r2SCAN gives the 11 non-hydroxyl O atoms (those within 4 Å of the defect) at interstitial H (charge +1; as a hydroxyl; nearest metals Ga at 2.6 Å, In at 2.6 Å, Zn at 2.6 Å, Zn at 2.9 Å and Ga at 3.2 Å) in amorphous form of InGaZnO4 (remark: not checked against measurements; a learned potential made the glass; includes a lasting rearrangement of the glass; without the cell's charged background, about 0.2 eV higher per unit of positive charge) an average defect-induced change in the initial-state O 1s binding energy of the same atoms of -0.31 eV.
r2SCAN+rVV10 predicts that tetrakis(dimethylamido)hafnium adsorbed on a full inhibitor layer of CF3COOH (bound by CF3COOH + OH* → C2O2F3* + H2O; 4.2 per nm²) on amorphous HfO2 with 6.7 OH/nm² (simulation cell cross-section 1.19 nm²) (remark: one patch of a glass that a learned potential made) has a net QTAIM (Bader) charge of the adsorbed species of 0.08 e.
ωB97X-D3(BJ) gives gaseous ZnO (name: zinc monoxide) (remark: the neutral has a lower form) a Hirshfeld charge of the zinc atom of 0.35 e and a Hirshfeld charge of the oxygen atom of -0.35 e.
B2GP-PLYP-D3(BJ)//ωB97X-D3(BJ) gives gaseous SiMe3(nPr) (name: trimethyl(propyl)silane) (remark: not checked against measurements) an ionisation energy (vertical) of 9.79 eV and an adiabatic IP of 8.78 eV.
optB88-vdW//rev-vdW-DF2 gives C2H4* dissociation to 2 CH2* on Ni(111) (remark: the same calculation in rev-vdW-DF2 missed its lab check) an intrinsic activation energy of the surface step, from the adsorbed reactant of 1.02 eV and an apparent activation energy relative to the gas-phase reactant of 0.01 eV.
r2SCAN+rVV10//PBE0-D3(BJ) gives the gas-phase reaction Al(N(CH3)2)2(EtCp) → Al(cyclo[C(CHCH3)CHCHCHCH])(N(CH3)2) + HN(CH3)2 (remark: the same calculation in ωB97M-V missed its lab check on main-group barriers; the saddle lies below the separated products) a single-step activation enthalpy at 298 K of 131.5 kJ/mol.
r2SCAN+rVV10 predicts that the reaction Hf(NMe2)4 → Hf(NMe2)3* + NMe2* (Hf(NMe2)4 = tetrakis(dimethylamido)hafnium) at a full inhibitor layer of 1,2,4-triazole (bound by triazole → C2H3N3*; 3.8 per nm²) on bare (0001) face of ruthenium (simulation cell cross-section 1.57 nm²) (remark: not checked against measurements; the inhibitors move aside, over an unknown barrier) has an energy of the adsorbed products relative to the separated reactants of -0.17 eV.
B2GP-PLYP-D3(BJ)//ωB97X-D3(BJ) gives gas-phase MoF2Cl3 fragmenting into MoFCl3 and atomic fluorine (remark: not checked against measurements) a BDE(0 K) of 3.56 eV.
r2SCAN+rVV10//rev-vdW-DF2 gives SiF2I2 adsorbed on Si-terminated PtSi(011) (axes b < a < c) (remark: the same calculation in rev-vdW-DF2 missed its lab check on binding energies) a harmonic ΔG_ads at 200 °C, 10 Pa of 0.77 eV, a harmonic ΔG_ads at 300 °C, 10 Pa of 1.03 eV and a harmonic ΔG_ads at 400 °C, 10 Pa of 1.29 eV.
PBEsol on HSE06 geometries predicts that Ni_Si in diamond cubic Si [Fd-3m, #227] (charge -2, spin 1, about C3v symmetry, nucleus: Si with 4 Si at 2.35 to 2.36 Å, 6.02 Å from the atom with the most spin, mean of 3 alike) has a Voronoi spin population of the atom of 0.013 electrons.
transition-state theory on r2SCAN+rVV10 with PBEsol's prefactor predicts that a single Ru adatom on Rh(110) (remark: this method missed its lab check on barriers; functionals disagree on its spin; the slab's magnetism may be an artefact; the prefactor is assumed, and may be tenfold off) has a single-path rate of place exchange between adatom and surface atom at 25 °C of 0.16 s⁻¹, a single-path rate of place exchange between adatom and surface atom at 100 °C of 64 s⁻¹, a single-path rate of place exchange between adatom and surface atom at 250 °C of 58000 s⁻¹ and a single-path rate of place exchange between adatom and surface atom at 400 °C of 2.5e+06 s⁻¹.
PBEsol on HSE06 geometries predicts that a C vacancy (charge +2; 3.8 Å into the 4H-SiC from the interface; nearest its centre are Si at 2.0 Å, Si at 2.0 Å and Si at 2.0 Å) in a stack of SiO2 on (11-20)-oriented SiC (4H polytype) (remark: atoms' shifts narrowly missed their lab check; one small model of the interface) has an initial-state Si 2p XPS shift produced by the defect at a single atomic site 3.6 Å from its center of 0.91 eV.
PBEsol on HSE06 geometries predicts that Zr on Si's site next to interstitial H in α-quartz SiO2 [P3221] (charge 0, spin 1/2, about C1 symmetry) (remark: this charge is never the stable one) has a total spin population on the H atoms of 0.03 electrons, a total spin population on the O atoms of 0.34 electrons, a total spin population on the Si atoms of 0.10 electrons and a total spin population on the Zr atoms of 0.53 electrons.
RPBE gives the Σ3 (110)/(114)[1-10] asymmetric tilt grain boundary in fcc Al (remark: not checked against measurements) a work of separation into two free surfaces of 1.54 J/m².
r2SCAN gives the P_N–H_i complex in wurtzite GaN [P63mc, #186] (charge -1, Cs symmetry, local vibrational mode: the 3rd highest of 3) a proportion of the vibrational mode's kinetic energy localised on the hydrogen of the defect of 0.94 and an inclination to the c axis of the motion of the hydrogen atom in the defect of 18 deg.
RPBE//rev-vdW-DF2 predicts that the reaction cyclo[CH(O)CHCH2CH2CHCH]* → cyclo[CH(O)CHCH2CHCHCH]* + H* on Ir(211) (remark: not checked against measurements) has a reaction energy E_rxn, non-interacting separate adsorbates of -0.42 eV.
HSE06 on r2SCAN geometries gives an O atom (bonded to 1 In and 3 Zn; 3.59 Å from the defect) at an O vacancy holding one H (charge +1; as H on metal; the missing O was bonded to 3 In and 1 Zn; nearest metals Zn at 1.6 Å, In at 2.1 Å, In at 2.6 Å, Zn at 3.0 Å and In at 3.0 Å) in amorphous In-Ga-Zn oxide (In:Ga:Zn = 5:1:3) (remark: such values missed their lab check; a learned potential made the glass) a ¹⁷O NMR quadrupolar coupling parameter C_Q of 3.01 MHz.
HSE06 on r2SCAN geometries predicts that an O atom (bonded to 3 In at 2.00 to 2.10 Å) in amorphous ternary oxide containing indium and gallium in a mole ratio of 3 to 1 (quenched sample no. 2, free of defects) (remark: such values missed their lab check; a learned potential made the glass) has a ¹⁷O NMR quadrupolar coupling parameter C_Q of 5.03 MHz.
r2SCAN+rVV10 predicts that a rearranged form of amorphous Si3N4 with NH2 and NH, after replacing 3.4 NH2 per nm² by Br (1.16 nm² cell) (remark: a rebuilt layer, which a real surface needn't reach; one patch of a glass that a learned potential made) has a mean net atomic charge (Bader) before modification, surface Si that gains 1 added Br neighbours of 3.20 e, a mean Bader charge of surface Si bonded to 1 added Br, after modification of 3.10 e, a mean Si–N back-bond length before modification, for back bonds that stay intact, surface Si bonded to 1 of the added Br of 1.744 angstrom and an average length of the unbroken Si–N back bonds after surface modification, for surface Si atoms with 1 added Br attached of 1.728 angstrom.
r2SCAN + SOC gives HfWSi [Pnma] (r2SCAN structure, axes b < a < c) an a-axis ρ₀λ figure of merit in the constant-mean-free-path approximation of 21.6 ×10⁻¹⁶ Ω m², a ρλ along the b axis at constant λ of 33.6 ×10⁻¹⁶ Ω m², a resistivity–mean free path product for transport along c, constant-λ approximation of 26.0 ×10⁻¹⁶ Ω m² and a ρ_0λ from the directionally averaged conductivity in the constant-mean-free-path approximation of 26.2 ×10⁻¹⁶ Ω m².
rev-vdW-DF2 gives the loss of one H atom from adsorbed CHCHO to the Cu(111) surface, leaving CHCO* and H* (remark: not checked against measurements) a reaction energy E_rxn, non-interacting separate adsorbates of 0.23 eV.
optB88-vdW//rev-vdW-DF2 gives the elementary step AlBrI3* + * → AlBrI2* + I* on Al3Ta(110) with Al termination (remark: the same calculation in rev-vdW-DF2 missed its lab check; a bond is so stretched that an adsorbate may be little more than its pieces; an earlier saddle may be higher) an intrinsic activation energy of the surface step, from the adsorbed reactant of 0.05 eV.
r2SCAN predicts that vacancy-compensated Mg-doped ZrO2 (monoclinic, P21/c) with 3.12% Mg on cation sites and 1.56% vacancies on O sites (on a (111) polar-phase template at 0% epitaxial strain, in its own energetically favored orientation, one Zr31MgO63 quasirandom configuration) (remark: not checked against measurements; the monoclinic phase is strongly distorted) has a direction-averaged clamped-strain static permittivity of 26.9, a static relative permittivity perpendicular to the film, strain fixed, long axis ~55° and twofold axis ~55° from the normal, normal in its acute angle of 23.7, an ε_∞ (mean) of 4.78, a minimum principal value of the static relative permittivity tensor at fixed strain of 17.4, an intermediate principal static dielectric constant (strain-clamped) of 25.2 and a largest principal static relative permittivity ε^S of 37.9.
rev-vdW-DF2 gives the elementary step MoCl5* + B* → MoCl4* + BCl* on Mo(110) (remark: this method puts whole depositions too far uphill) a reaction energy E_rxn, non-interacting separate adsorbates of -0.64 eV.
r2SCAN + a Boltzmann size-effect model gives hexagonal SnCu3 [P63/mmc, #194] (orientation-averaged, single crystal, diffuse surface scattering (p = 0)) (remark: not checked against measurements; its bulk resistivity comes from a calculation that missed its lab check) a thin-film resistivity at 295 K and 5 nm thickness of 16.3 μΩ·cm, a thin-film resistivity at 295 K and 10 nm thickness of 11.9 μΩ·cm, a thin-film resistivity at 295 K and 20 nm thickness of 9.51 μΩ·cm and a thin-film resistivity at 295 K and 50 nm thickness of 8.03 μΩ·cm.
transition-state theory on rev-vdW-DF2//r2SCAN+rVV10 predicts that tricarbonyl(trimethylenemethane)ruthenium adsorbed on a full inhibitor layer of ethanol (bound by EtOH → C2H5O* + ½ H2; 5.4 per nm²) on bare (0001) face of cobalt (surface cell area 1.47 nm², p = 10 Pa) (remark: not checked against measurements; with estimated vibrations) has a common logarithm of the fraction of sites occupied by the intact molecule at equilibrium at 250 °C, disregarding reactions of -11.6.
r2SCAN gives Al migration by the vacancy mechanism in TaN [P-6m2] (on Ta's site, paired with a vacancy of Ta, rich limits set by the pure elements or spontaneous vacancies, ignoring other compounds) (remark: this method missed its lab check; a structure wasn't relaxed in its final electronic state; diffusion in real samples may be far faster) a diffusion activation energy at the equilibrium vacancy concentration under Ta-rich conditions of 6.40 eV and a diffusion activation energy at the equilibrium vacancy concentration under N-rich conditions of 3.74 eV.
r2SCAN gives HfO2 in the tetragonal P42/nmc structure with Ca replacing 6.25% of the cations, charge-balanced by vacancies on 3.12% of the O sites (on a (111) polar-phase template at +2% epitaxial strain, in its own energetically favored orientation, one Hf30Ca2O62 quasirandom configuration) (remark: not checked against measurements; the tetragonal cell is distorted, and is tetragonal only on average) a pseudocubic short-axis length of 5.099 angstrom, a length of the middle pseudocubic axis of 5.156 angstrom and a longest pseudocubic lattice constant of 5.176 angstrom.
r2SCAN+rVV10 gives one H2O molecule in amorphous Si28B24N54C8H10 cell representing SiBCN with 8 at.% H (in the ring of 4 Si, 5 B and 9 N atoms forming one cell's bottleneck, centered 1.78 Å from the closest atom of the undeformed glass, with a closest contact of 1.86 Å between O and H) (remark: not checked against measurements; the glass is a bond-switching model; for the intact gas, which may also react with the glass; a lower path may be missing) an activation energy of permeability (peak of the lowest-barrier path across the glass, gas-phase reference) of -0.19 eV, an energy barrier for diffusion along the easiest path through the glass (highest point minus lowest-energy site) of 0.73 eV and a ΔZPE (permeation barrier) of 0.09 eV.
PBE0-D3(BJ)//ωB97X-D3(BJ) gives the gas-phase dissociative electron attachment e⁻ + ScCl2(OEt) → ScCl2⁻ + OEt (remark: not checked against measurements; a structure keeps a stray imaginary mode) a thermodynamic threshold energy at 0 K of 3.46 eV.
RPBE//rev-vdW-DF2 gives H elimination from adsorbed cyclo[CH2CH2CH2CH2CH2] to adsorbed cyclo[CH2CH2CH2CH2CH] plus adsorbed H on the Si-terminated NbSi2(10-12) surface (remark: the reactant is unbound in this method, so this means little) an intrinsic activation energy of the surface step, from the adsorbed reactant of 1.53 eV.
scalar-relativistic Hartree-Fock predicts that an isolated system of one neutral sulfur atom and one neutral tantalum atom (lowest state found, impact parameter b = 0, vs. E_cm) (remark: not checked against measurements; lacks spin-orbit coupling, which matters here) has an internuclear separation at closest approach for E = 1 eV of 1.746 angstrom, an internuclear separation at closest approach for E = 3 eV of 1.682 angstrom, an internuclear separation at closest approach for E = 10 eV of 1.539 angstrom, an internuclear separation at closest approach for E = 30 eV of 1.335 angstrom, an internuclear separation at closest approach for E = 100 eV of 1.058 angstrom and an internuclear separation at closest approach for E = 300 eV of 0.816 angstrom.